| crystal | symmetry | case | theory | remark | result | experiment |
|---|---|---|---|---|---|---|
| Ta2O5 | Pmmn | - | DFT-PBE | doubtful: it includes the strain energy of another functional's geometry | E_form -2.83 eV per atom | Ta2O5 (phase not stated): formation enthalpy = -2100 kJ/mol (298 K) |
| B2AsSb | P-4m2 | -1% biaxial strain in the (001) plane | DFT (LDA) | - | calculated Eg (direct) 0.904 eV | - |